Simulation summary

compound	symmetry	system	method	remark	energy of defect formation with the Fermi level at the gap centre [eV]
rock-salt barium sulfide	-	sodium dopant on a barium site (Na_Ba), growth conditions most conducive to defect formation	r2SCAN+rVV10 with HSE06 band edges	-	0.25
tetragonal SrCuTeF	P4/nmm	copper-on-strontium antisite (Cu_Sr), growth conditions most conducive to defect formation	r2SCAN with HSE06 band edges	further charges may be stable	0.28